Calculated properties

crystal & symmetry & case & method & remark & result \\
\hline
F-transfer step from adsorbed BH2F to the Pt(111) surface, BH2F* → BH2* + F* & - & - & RPBE//rev-vdW-DF2 & only an estimate, as no saddle converged; a reactant or product has no intact minimum & apparent activation energy relative to the gas-phase reactant 0.22 eV \\
PF3(ads) on NiAl(100) with Al termination & - & - & optB88-vdW//rev-vdW-DF2 & the same calculation in rev-vdW-DF2 missed its lab check & adsorption energy E_ads (negative = bound) -2.42 eV; ΔEf (vs. HF(g), PH3(g), H2(g)) -3.96 eV \\
titanium carbide & No. 225 & Na(i) & RPBE on r2SCAN geometries & not checked against measurements; it pushes an atom of C off its site & solution energy of Na relative to bulk Na 7.07 eV \\
Pbcn SnO2 (001) slab model (α-PbO2 prototype, 3 cation layers, no substrate) & - & indices based on a 4.7 × 5.7 × 5.2 Å unit cell, bare surfaces & r2SCAN+rVV10 & not checked against measurements & mid-film cation–anion polar displacement (in-plane magnitude) 0.053 Å; mid-film cation–anion polar displacement (out-of-plane magnitude) 0.000 Å \\
4H-SiC & P63mc & Sc on Si's site next to interstitial H, 4H polytype, charge 0, on the Si site with 4 C at 1.88 to 1.89 Å, atom: C with 1 H at 1.08 Å, 3 Si at 1.90 to 1.91 Å and 1 Sc at 2.16 Å, 1.1 Å from the defect & r2SCAN ΔSCF & such values missed their lab check & C 1s initial-state CLS vs. the equivalent site in defect-free bulk 0.50 eV; final-state relaxation contribution to the C 1s BE shift from the perfect-lattice value at the same site 0.09 eV \\
Mo(110) with O occupying threefold hollows at half-monolayer coverage, (2×1) & - & band of the N-N stretch of NH2 bonded to Mo and N (mixed with the wag of NH2 bonded to Mo and N; one mode per cell) at the reacting site after the step N2H4 → NHNH2* + H* (N2H4 dissociates at a bond to H), A_cell = 1.1 nm² & rev-vdW-DF2 & the product may have lower forms & bond length averaged over the stretching bonds 1.431 Å \\
unsupported 6-cation-layer HfO2 (100) slab cleaved from the cubic Fm-3m phase & - & after adsorption of 2 H2O per 25 Å² on each of the two surfaces & r2SCAN+rVV10 & not checked against measurements; the film left that phase as it relaxed, and what it became depends on the search; sensitive to the arrangement of H & interlayer spacing between cation layers 1 and 2 (numbered from the surface with the higher vacuum level) 2.605 Å; interlayer spacing between cation layers 2 and 3 (numbered from the surface with the higher vacuum level) 2.612 Å; interlayer spacing between cation layers 3 and 4 (numbered from the surface with the higher vacuum level) 2.613 Å; interlayer spacing between cation layers 4 and 5 (numbered from the surface with the higher vacuum level) 2.613 Å; interlayer spacing between cation layers 5 and 6 (numbered from the surface with the higher vacuum level) 2.628 Å \\
gaseous PdF4 & - & name: palladium tetrafluoride & binary-encounter-Bethe (BEB) theory on G0W0 levels//ωB97X-D3(BJ) & not checked against measurements & σ_max (total electron-impact ionization) 9.53 Å²; electron energy at the peak of the ionisation cross section 114 eV \\
antipolar orthorhombic (Pbca) HfO2 with Se on 3.12% of the anion sites & - & unstrained Hf32O62Se2 supercell & PBEsol & not checked against measurements & relative energy (polar Pca2_1 phase = 0) -21.2 meV per formula unit \\
fully H-covered Ge(111) surface (one terminal H per first-layer Ge) & - & band of the Ge-H stretch of GeH bonded to three Ge (the lower in wavenumber of 2 such; 2 modes per cell) at the reacting site after the step Ge-H* + SiMe3(NMe2) → Ge-SiMe3* + HNMe2, A_cell = 1.2 nm² & rev-vdW-DF2 & not checked against measurements; the product may have lower forms & integrated IR absorption intensity per cell, polarised along the surface normal 38 km/mol \\
P21/c ZrO2 with N and Cl substituting for 1.56% and 1.56% of the anions respectively & - & unstrained Zr32O62NCl supercell & r2SCAN+rVV10 & - & average Born effective charge of Zr 5.29 e; average Born effective charge of O -2.66 e; average Born effective charge of N -3.29 e; average Born effective charge of Cl -1.23 e \\
amorphous ternary oxide containing indium and gallium in a mole ratio of 1 to 1 & - & O atom (neighbours Ga at 1.86 Å (which has 4 O), Ga at 1.90 Å (5 O), In at 2.10 Å (6 O)), quenched structure 7, no defects, broadening of 1 eV, energy axis shifted so the ZnO peak matches experiment & r2SCAN with a full core hole & not checked against measurements; a learned potential made the glass & absolute height of the 1st of 2 peaks in the oxygen K-edge absorption spectrum 1.03 Mb; maximum cross-section σ_max of O K-edge absorption peak 2 of 2 1.14 Mb \\
reaction Ti(N(CH3)2)3(Cp)* + H* → Ti(N(CH3)2)2(Cp)* + HN(CH3)2* on Si/Ti-terminated C54-TiSi2(131) (axes a < b < c) & - & - & optB88-vdW//rev-vdW-DF2 & the same calculation in rev-vdW-DF2 missed its lab check; an adsorbate's ring lies on the surface, and has nearly left its metal; only an estimate, as no saddle converged & activation energy Ea (reference: reactants adsorbed separately) 1.12 eV \\
gaseous NiH(iPr-amd) & - & name: (N,N'-diisopropylacetamidinato)hydridonickel & binary-encounter-Bethe (BEB) theory on Hartree-Fock orbitals with an ωB97M-V threshold & not checked against measurements; its ionization threshold is unsure & total electron impact ionisation cross-section at 8 eV 0.0900 Å²; total electron impact ionisation cross-section at 10 eV 0.518 Å²; total electron impact ionisation cross-section at 12 eV 1.17 Å²; total electron impact ionisation cross-section at 15 eV 3.21 Å²; total electron impact ionisation cross-section at 20 eV 8.61 Å²; total electron impact ionisation cross-section at 30 eV 17.0 Å² \\
Sc(Me-amd)3 adsorbed on Al/Sc-terminated Al3Sc(111) precovered with 6.9 CH3 per nm² & - & 2.03 nm² cell, Me-amd: N,N'-dimethylacetamidinate & r2SCAN+rVV10//rev-vdW-DF2 & the same calculation in rev-vdW-DF2 missed its lab check on clean surfaces; it binds differently on the clean surface & adsorption energy relative to that on the clean surface (positive = destabilized) 1.81 eV \\
α-cristobalite SiO2(101) with 4.9 single silanols per nm² & - & band of the Si-O stretch of OH bonded to Si (mixed with the bend of OH bonded to Si; motion of the slab's own bonds; 5 modes per cell) at the reacting site before the step O-H* + InMe3 → O-InMe2* + CH4, 1.6 nm² cell & r2SCAN+rVV10 & such values missed their lab check in r2SCAN+rVV10 & lowest harmonic normal-mode frequency within the band 891 cm^-1; maximum harmonic wavenumber among the band's modes 957 cm^-1 \\
gas-phase reaction Rh(iPr-amd)(CO)2 + NH3 → Rh(NH2)(CO)2 + HiPr-amd & - & iPr-amd: N,N'-diisopropylacetamidinato & transition-state theory on ωB97M-V//PBE0-D3(BJ) & not checked against measurements; the saddle lies below the separated products; the barrier from the reactants' complex may be much higher & decadic logarithm of the rate per molecule (s⁻¹) at T = 400 °C with 100 Pa of the co-reactant -1.3 \\
Ir & Fm-3m & randomly placed Mg atoms on Ir sites, 5.8 per 100 lattice sites & PBEsol & - & density of states at the Fermi level 0.88 states/(eV atom) \\
V_O+H near the interface of Al2O3 and In-terminated InAs(001) & - & 0.4 Å into the amorphous Al2O3 from interface 1, the upper cation-terminated (001) face of InAs against Al2O3 & r2SCAN & one site in one model; includes a wider rearrangement of the stack; a lower structure may be missing; not checked against measurements & ΔE(passivation) with H2 molecules as the source or sink of atoms, for εF at midgap in InAs (negative values exothermic) -0.42 eV \\
wurtzite GaN & P63mc & Sn on Ga's site next to interstitial H, net spin 0 μB at charge +2 and 1 μB at charge +1, in a metastable form at charge +2 & HSE06 & one charge is never the lowest (negative U); the pair isn't bound at some charges & mass-weighted atomic displacement between the relaxed +2 and +1 charge states 4.47 amu^½ Å; maximum atomic displacement between charge states +2 and +1 0.91 Å \\
amorphous SiOₓ (x = 1.75) containing one interstitial Mo atom & - & charge state q = +1, arithmetic mean over cells & HSE06 on r2SCAN geometries & not checked against measurements; the glass is a bond-switching model & migration barrier over 10 Å from the lowest-energy site 1.04 eV \\
bare Rh(111) & - & band of the antisymmetric C-H stretch of CH3 bonded to Si (6 modes per cell) at the reacting site after the step SiMe3(NMe2) → SiMe3* + NMe2*, 1.0 nm² cell & r2SCAN+rVV10 & such values missed their lab check in r2SCAN+rVV10; the product may have lower forms & intensity-weighted mean harmonic frequency 3054 cm^-1; anharmonic wavenumber estimated from a Morse potential 2924 cm^-1; harmonic frequency with H replaced by D 2259 cm^-1 \\
(B, Gd) co-doped layered hexagonal AlN with 8.33% B and 8.33% Gd on the cation sites, layers held flat & - & zero stress, one Al40B4Gd4N48 special quasirandom structure (SQS) & r2SCAN+rVV10 & - & effective coordination of N atoms 3.4; mean bond distance of N to its bonded neighbours 1.858 Å \\
β-Si3N4(0001) with 6.0 F and 6.0 NH per nm² & - & etch step (*N)2SiF2 + Cl(g) → (*N)SiClF2 + *N• (Cl• breaking the Si-N back bond, from the Si side; once the site has reacted with 1 HF; the site also has a dative bond to *NH2), 1.50 nm² cell & HSE06-D3(BJ)//r2SCAN+rVV10 with a ωB97M-V cluster correction & not checked against measurements; the gas has taken charge in one state, which semilocal DFT tends to put too low; without the halogen atom's spin-orbit coupling & adsorption energy before reaction (negative if bound) 0.04 eV \\
Ta on Mo's site in free-standing monolayer MoSSe (Janus 2H) & - & - & dielectric-dependent range-separated hybrid r2SCAN & a charge is only barely stable; such values missed their lab check & charge-state transition level (1+/0) referenced to the VBM 0.14 eV; charge-state transition level (1+/0) under the CBM 2.45 eV; ε(+1/0) − E_vac -6.19 eV \\
amorphous In-Ga-Zn oxide (In:Ga:Zn = 2:3:1) & - & In atom (with a share of the trapped electrons; neighbours O at 2.13, 2.13, 2.18 and 2.54 Å; nearest metal Ga at 2.62 Å; 1.84 Å from the defect) at an O vacancy holding one H (charge -1; as H on metal; the missing O was bonded to 1 In and 2 Ga; nearest metals Ga at 1.7 Å, In at 1.8 Å, Ga at 2.1 Å, Ga at 3.0 Å and Ga at 3.5 Å) & LAK ΔSCF on r2SCAN geometries & not checked against measurements; a learned potential made the glass; the structure isn't a minimum in HSE06; metals trap two of the electrons, and in HSE06 such forms are almost never as stable as charge +1; includes a lasting rearrangement of the glass; without the cell's charged background, about 0.2 eV higher per unit of positive charge & EB(In 3d) − ⟨EB(In 3d, defect-free film)⟩ -0.45 eV \\
Cl-terminated rutile TiO2(110) with terminal and bridging chlorine coverages of 2.6 and 2.6 nm⁻², respectively & - & etch step *TiCl2 + HCl(g) → *TiCl2-Cl + H (on 1 O), where Cl is shared with Ti (HCl splitting its H-Cl bond), reactant geometry around one Ti of the site: r(Ti-O) = 1.83, 1.84, 1.96, 2.01 Å, r(Ti-Cl) = 2.47, 2.50 Å, in-plane cell area 1.15 nm² & RPBE//r2SCAN+rVV10 & not checked against measurements; includes the strain of a crowded layer; other bonds change too; sensitive to the slab's thickness; the product isn't quite the equation's & energy change from the separated reactants to the product 0.76 eV \\
amorphous ternary oxide containing indium and zinc in a mole ratio of 5 to 1 & - & H atom (neighbours In at 1.78 Å (which has 5 O), In at 2.27 Å (5 O); nearest O at 2.46 and 2.52 Å) at interstitial H (charge -1; as H on metal; nearest metals In at 1.8 Å, In at 2.3 Å, In at 2.5 Å, In at 3.1 Å and In at 3.1 Å) & LAK on r2SCAN geometries & such values missed their lab check, which had only other elements; a learned potential made the glass; usually not the lowest form at this charge; includes a lasting rearrangement of the glass & electric quadrupole coupling constant C_Q of the ²H nucleus 0.054 MHz; quadrupolar asymmetry parameter ηQ 0.31 \\
amorphous In-Ga-Zn oxide (In:Ga:Zn = 1:1:2) & - & O atom (bonded to 1 In and 3 Zn at 2.01 to 2.13 Å), defect-free, quenched sample 7 & r2SCAN & such values missed their lab check; a learned potential made the glass & ¹⁷O quadrupolar coupling constant C_Q -1.85 MHz; quadrupolar asymmetry parameter ηQ 0.84 \\
ruthenium & No. 194 & Al on one Ru site paired with F displaced from the center of a second, vacant Ru site, supercell size: 96 sites & r2SCAN & this method missed its lab check on indium's pairs in Cu and Ag; may include binding to the vacancy beside F; the interaction reaches far, so further shells and periodic images may matter & binding energy Eb in the most energetically favorable arrangement identified (positive values indicate attraction) 0.761 eV \\
CH3N(CH2)CH2 adsorbed on Al-terminated Ni2Al3(10-11) & - & - & rev-vdW-DF2 & this method missed its lab check & ΔEf (vs. CH4(g), NH3(g), H2(g)) 1.37 eV \\
wurtzite Al0.67Sc0.33N with As on 2.08% of the anion sites & - & stress-free, one quasi-random Al32Sc16N47As cell, lowest unconstrained path found for polarization reversal in 48 formula units & HSE06 on r2SCAN+rVV10 geometries & not checked against measurements & energy barrier to polarisation reversal, ΔEb 56.3 meV per formula unit \\